Within PBEsol on HSE06 geometries, mercury incorporated on the hafnium sublattice (Hg_Hf) in monoclinic hafnium dioxide [No. 14] (charge -1, spin 1/2, about C1 symmetry, nucleus: O with 2 Hf at 2.06 to 2.08 Å and 1 Hg at 2.21 Å, with the most spin) is found to have a ¹⁷O A_iso of -34.1 MHz, an axial component of the ¹⁷O hyperfine tensor, (A∥ − A_iso)/2 of -43.3 MHz, a ¹⁷O CQ of -6.00 MHz and a Voronoi atomic spin population ρ of 0.276 electrons.

Within HSE, C on O's site next to Si on Zr's site in monoclinic ZrO2 [P21/c] (charge +1, spin 1/2, on the O site with 4 Zr at a mean 2.21 Å, about C1 symmetry, nucleus: O with 1 Si at 1.65 Å and 2 Zr at 2.13 to 2.20 Å, 2.68 Å from the atom with the most spin) (remark: this charge is never the stable one) is found to have a ¹⁷O A_iso of -4.16 MHz, an axial component of the ¹⁷O hyperfine tensor, (A∥ − A_iso)/2 of -1.56 MHz, a ¹⁷O CQ of -3.02 MHz, an electric field gradient asymmetry parameter of 0.58, a Voronoi atomic spin population ρ of 0.009 electrons and an integrated s spin density inside the atomic PAW sphere of 0.001 electrons.

Within r2SCAN on HSE06 geometries, the complex formed by carbon incorporated on the aluminum sublattice and carbon incorporated on the aluminum sublattice (C_Al–C_Al) in sapphire (aluminium oxide) (charge +3, spin 1/2, about C1 symmetry, nucleus: O with 3 Al at 1.80 to 1.84 Å, 2.63 Å from the atom with the most spin) (remark: in a test radical the isotropic part was over 25% off the all-electron value) is found to have a ¹⁷O A_iso of -9.21 MHz and an axial component of the ¹⁷O hyperfine tensor, (A∥ − A_iso)/2 of -7.47 MHz.